Calculated properties

formula, symmetry, system, theory, remark, result
monoclinic Ti5C2N3, C2/m, -, DFT-PBEsol, -, "near-Fermi-level density of states (DOS, window half-width ≈ 0.2 eV) 0.338 states/eV per atom"
CsCl-type RuGa, -, -, DFT (LDA), -, "near-Fermi-level density of states (DOS, window half-width ≈ 0.2 eV) 0.857 states/eV per atom; mean Fermi speed 5.009 10⁵ m/s; VRH shear modulus G 106.8 GPa; Young's modulus (Voigt–Reuss–Hill average) 279.9 GPa; elastic modulus C11 355.3 GPa; elastic modulus C12 191.4 GPa"
orthorhombic SrCaTa2O6, Imm2, -, DFT (LDA), -, "near-Fermi-level density of states (DOS, window half-width ≈ 0.2 eV) 0.268 states/eV per atom"
Hf4ZrC2N3, Imm2, +0.5% biaxial strain in the (001) plane, TPSS, -, "near-Fermi-level density of states (DOS, window half-width ≈ 0.2 eV) 0.266 states/eV per atom"
B2 ScAl, Pm-3m, under biaxial strain of +1.2% in the (001) plane, DFT-PBEsol, -, "near-Fermi-level density of states (DOS, window half-width ≈ 0.2 eV) 0.412 states/eV per atom; mean Fermi speed 4.478 10⁵ m/s; E(ε) − E(0) 1.054 meV atom⁻¹; half-trace of the in-plane stress tensor (compression negative) 0.766 GPa"
orthorhombic TiMoAl4, Amm2, -, optB88-vdW, -, "near-Fermi-level density of states (DOS, window half-width ≈ 0.2 eV) 0.647 states/eV per atom"
L12 Fe3Pt, -, -, DFT-PBEsol, -, "near-Fermi-level density of states (DOS, window half-width ≈ 0.2 eV) 1.113 states/eV per atom; mean Fermi speed 2.997 10⁵ m/s; spin polarization ratio near the Fermi energy -42.21 %; VRH shear modulus G 58.66 GPa; Young's modulus (Voigt–Reuss–Hill average) 158.9 GPa; elastic modulus C11 216.2 GPa"
cubic Cr6GaAl, Pm-3, -, AM05, -, "near-Fermi-level density of states (DOS, window half-width ≈ 0.2 eV) 0.649 states/eV per atom"
hexagonal Mo3CrN4, P-6m2, -, DFT-PBEsol, -, "near-Fermi-level density of states (DOS, window half-width ≈ 0.2 eV) 0.513 states/eV per atom"
tetragonal AlNbRu6, P4/mmm, under biaxial strain of +1.2% in the (001) plane, LAK, -, "near-Fermi-level density of states (DOS, window half-width ≈ 0.2 eV) 1.259 states/eV per atom"
cubic FeCoPd2, Fm-3m, -, DFT-PBEsol, -, "near-Fermi-level density of states (DOS, window half-width ≈ 0.2 eV) 1.575 states/eV per atom; mean Fermi speed 2.124 10⁵ m/s; spin polarization ratio near the Fermi energy -86.61 %; largest single-site spin moment (m_max) 3.020 Bohr magnetons"
trigonal V2HfCN2, P3m1, -, TPSS, -, "near-Fermi-level density of states (DOS, window half-width ≈ 0.2 eV) 0.581 states/eV per atom"
L12 ScIr3, -, -, DFT (LDA), -, "near-Fermi-level density of states (DOS, window half-width ≈ 0.2 eV) 1.061 states/eV per atom; mean Fermi speed 3.914 10⁵ m/s"
HfTiGe2, Pmma, -1.5% biaxial strain in the (001) plane, DFT-PBE, -, "near-Fermi-level density of states (DOS, window half-width ≈ 0.2 eV) 0.482 states/eV per atom; E(ε) − E(0) 7.215 meV atom⁻¹; half-trace of the in-plane stress tensor (compression negative) -4.335 GPa"
orthorhombic VMnAl2B2, Amm2, -, DFT (LDA), -, "near-Fermi-level density of states (DOS, window half-width ≈ 0.2 eV) 0.400 states/eV per atom; spin polarization ratio near the Fermi energy 24.81 %; largest single-site spin moment (m_max) 1.088 Bohr magnetons"
La3Sn, Pm-3m, -, DFT (LDA), -, "near-Fermi-level density of states (DOS, window half-width ≈ 0.2 eV) 1.202 states/eV per atom; mean Fermi speed 3.640 10⁵ m/s; VRH shear modulus G 26.22 GPa; Young's modulus (Voigt–Reuss–Hill average) 67.12 GPa; elastic modulus C11 74.62 GPa; elastic modulus C12 38.88 GPa"
monoclinic RhSi, P2_1/c, -2.4% axial strain in the [001] direction, DFT-PBE, "doubtful: the average over energy may be far from the value at the Fermi level itself, and can even change the other way", "near-Fermi-level density of states (DOS, window half-width ≈ 0.2 eV) 0.085 states/eV per atom"
PdGeO2, R-3m, -2.4% biaxial strain in the (0001) plane, DFT-PBEsol, -, "near-Fermi-level density of states (DOS, window half-width ≈ 0.2 eV) 0.677 states/eV per atom; mean Fermi speed 2.240 10⁵ m/s; half-trace of the in-plane stress tensor (compression negative) -4.138 GPa"
hexagonal CrTaS4, P-6m2, at 0.5 gigapascals, optB88-vdW, -, "near-Fermi-level density of states (DOS, window half-width ≈ 0.2 eV) 0.446 states/eV per atom"
GaAl7, Cmmm, "-3% uniaxial strain along [010], other dimensions held", DFT-PBE, -, "near-Fermi-level density of states (DOS, window half-width ≈ 0.2 eV) 0.412 states/eV per atom"
rhombohedral TiMo, R-3m, -, optB88-vdW, -, "near-Fermi-level density of states (DOS, window half-width ≈ 0.2 eV) 1.266 states/eV per atom; mean Fermi speed 4.043 10⁵ m/s; E − E(Cmmm) 249.0 meV atom⁻¹"
monoclinic PtPdSi2, P2_1/m, -, DFT (LDA), -, "near-Fermi-level density of states (DOS, window half-width ≈ 0.2 eV) 0.234 states/eV per atom"
monoclinic TiVGe2Si2, C2, -, RPBE, -, "near-Fermi-level density of states (DOS, window half-width ≈ 0.2 eV) 0.362 states/eV per atom"
monoclinic NbWN2I2, Cm, -, r2SCAN+rVV10, -, "near-Fermi-level density of states (DOS, window half-width ≈ 0.2 eV) 0.271 states/eV per atom"